Within DFT (PBEsol), Sc3C2F (P-3m1) is found to have an a-axis length of 3.300 Å, a cell length c of 8.168 Å, a crystallographic density Dx of 3.835 g/cm³, a mean nearest-neighbour (NN) spacing of 2.261 Å and a shortest interatomic distance of 2.172 Å.
Within r2SCAN meta-GGA, a (1 1 0)-oriented Ti₂SiGe surface (P2/m) (film thickness 4.5 Å) (remark: doubtful: it includes the strain energy of another functional's geometry) is found to have a γ_surf of 1.27 J/m^2.
a (0 0 1)-oriented Fe₂Mn surface (Fmmm) (film thickness 6.0 Å) was studied in DFT (PBE), where its γ_surf equals 2.55 J/m^2.
Within revPBE, a (0 0 1)-oriented Ag surface (film thickness 6.2 Å) is found to have an electronic density of states near the Fermi level (within about 0.2 eV) of 0.373 states/eV per atom.
Zn₄Se₂STe (Pmm2) was studied in PET-MAD-S 1.6 (machine-learned potential), where its GH equals 29.41 GPa, its E_VRH equals 75.67 GPa, its ω_max(Γ) of the simulation cell equals 297.1 cm-1, its Hill-averaged Poisson ratio equals 0.286, its polycrystalline longitudinal elastic wave velocity vl equals 4.358 km/s and its polycrystalline transverse sound velocity equals 2.384 km/s.
Within PET-OMat-S (machine-learned potential), MgCo2S4 (Fd-3m) is found to have a heat of formation of -0.64 eV atom⁻¹.
Within DFT (PBEsol), K₂CsTeH (P4/mmm) is found to have a crystallographic density Dx of 3.402 g/cm³, a mean nearest-neighbour (NN) spacing of 2.957 Å, a mean nearest-neighbour (NN) distance of potassium for a coordination number of 2 of 2.710 Å and a mean nearest-neighbour (NN) distance of cesium for a coordination number of 2 of 2.823 Å.
NiCu4 (R-3m) was studied in DFT (PBEsol), where its theoretical energy gap equals 0.00 eV. In experiments on Cu0.8Ni0.2 (alloy), the band gap is 0 eV (metallic, no gap).
a (1 1 0)-oriented SiO₂ surface (I4̄) (film thickness 12.5 Å) was studied in AM05 (remark: doubtful: it includes the strain energy of another functional's geometry), where its γ_surf equals 1.69 J/m^2. Experiment gives SiO2 (phase not stated) a mean surface energy of 0.287 J/m².
a (101̄0)-oriented w-BN surface (film thickness 11.0 Å) was studied in DFT (PBE), where its E_vac − E_VBM equals 6.42 eV.
a (0 1 0)-oriented PtK₂S₂ surface (Immm) (film thickness 10.3 Å) was studied in RPBE, where its theoretical Eg (direct) equals 0.839 eV.
Within DFT-LDA, the (11-20) surface of InAlAsSb (R3m) (6.4 Å film) (remark: doubtful: the gap is so narrow that the bands may be crossed or inverted) is found to have a theoretical Eg (direct) of 0.222 eV.
Within PBE+D3, the (111) surface of vacancy-ordered double perovskite Cs2SnCl6 (Fm-3m) (11.9 Å film) is found to have an E_vac − E_VBM of 6.69 eV.
In₆AgNi₅ (Pmmm) was studied in DFT (PBE), where its electronic density of states near the Fermi level (within about 0.4 eV) equals 0.530 states/eV per atom.
A neutral O interstitial in MoSi2-type Hf2Cu (I4/mmm) (27-atom cell, Cu-rich) was studied in DFT-LDA, where its E_form equals -4.90 eV.
Within DFT (PBEsol), a slab cut parallel to the (001) plane of Na₃PS₄ (roughly 14 angstroms thick, using the ordered phase's crystallographic axes) is found to have an E_vac − E_VBM of 5.74 eV.
Within DFT (PBEsol), the Cu_Zn defect in B2 ZnLa (1 in every 16 substituted) is found to have a ΔE_sub of 0.46 eV.
Within DFT (PBEsol), Li2AgIn (F-43m) is found to have a heat of formation of -0.32 eV atom⁻¹.
Within DFT (PBEsol), Nb4CoSi (P4/mcc) is found to have an a-axis length of 6.131 Å, a cell length c of 4.965 Å, a crystallographic density Dx of 8.162 g/cm³, a mean nearest-neighbour (NN) spacing of 2.538 Å and a shortest interatomic distance of 2.483 Å.
Within r2SCAN+rVV10, a freestanding sheet of tetragonal FeS (2-layer stack) (remark: doubtful) is found to have a theoretical energy gap of 0.00 eV. In the lab, bulk FeS (phase not stated) shows a band gap of 0.1 eV.
ScAlN2 (P3m1) was studied in HSE06 hybrid DFT, where its theoretical Eg (direct) equals 4.615 eV.
a (1 1 0)-oriented InScYN₃ surface (I4mm) (film thickness 7.0 Å) was studied in DFT-LDA, where its theoretical Eg (direct) equals 0.843 eV.
Within PET-OMat-S (machine-learned potential), a (112̄0)-oriented AgMo₂KC₂ surface (P6̄m2) (film thickness 4.7 Å) is found to have a γ_surf of 1.00 J/m^2.
Within DFT (PBE), CoFe (Pm-3m) is found to have an electronic density of states near the Fermi level (within about 0.2 eV) of 0.816 states/eV per atom, an average vF of 3.647 10⁵ m/s, a spin polarisation near the Fermi level of -68.16 % and a largest local magnetic moment (spin contribution) of 2.628 μ_B. In experiments on it, the ordered moment is 2.8 μB (for Fe, ordered alloy, approximate, neutron diffraction and magnetization).
Si₃C₅ (P4̄3m) was studied in DFT (PBE), where its crystallographic density Dx equals 3.221 g/cm³, its mean nearest-neighbour (NN) spacing equals 1.746 Å, its a-axis length equals 4.206 Å, its mean nearest-neighbour (NN) distance of carbon for a coordination number of 4 equals 1.794 Å and its mean nearest-neighbour (NN) distance of silicon for a coordination number of 4 equals 1.879 Å.
Within MACE-MPA-0 (machine-learned potential), a (0 0 1)-oriented orthorhombic NiGe surface (Pnma) (film thickness 11.5 Å) is found to have a γ_surf of 1.24 J/m^2.
Within MACE-MPA-0 (machine-learned potential), the neutral Zn_Mg defect in ZnMg₂O₃ (C2/m) (biaxial ε∥ = -1% in (112̄0) ({110} in cubic indices), 24 atoms/cell, μi from the pure elements) is found to have an E_form of 2.80 eV.
Within HSE06@PBE, Te substituting for Se in kieserite-type MgH2SeO5 (C2/c) (1 in 4) is found to have a theoretical largest gap near EF of 4.806 eV and a theoretical energy gap between occupied and unoccupied states of 4.806 eV.
The Hg_Ga defect (site 5 of 5) in AlGa₅As₆ (P3m1) (1 in every 15 substituted) was studied in r2SCAN meta-GGA, where its theoretical energy gap between occupied and unoccupied states equals 0.000 eV.
The neutral Vac_Mo defect (next to 6 Se) in a sheet of Mo₄Se₇S (36-atom host supercell) was studied in DFT (PBE) (remark: doubtful), where its electron work function equals 4.86 eV.
The neutral Li_Ta defect in ferroelectric TaLiO₃ (R3c) (40-atom host supercell) was studied in DFT (PBE), where its average outward movement of the atoms coordinating the defect site equals 0.102 Å and its maximum displacement of a host atom from its unrelaxed position equals 0.324 Å.
a (112̄0)-oriented MnCdSSe surface (R3m) (film thickness 5.7 Å) was studied in DFT (PBEsol) (remark: not the ground state), where its electronic density of states near the Fermi level (within about 0.2 eV) equals 0.378 states/eV per atom, its spin polarisation near the Fermi level equals -10.07 % and its largest local magnetic moment (spin contribution) equals 4.030 μ_B.